Simulation summary

Calculations on In6S7 (space group P21/m) (temperature: 800) with PET-MAD, by classical dynamics yield an average coefficient of linear thermal expansion between 300 K and 800 K from MD simulations using a universal machine-learning potential of 16.7 ×10⁻⁶ K⁻¹.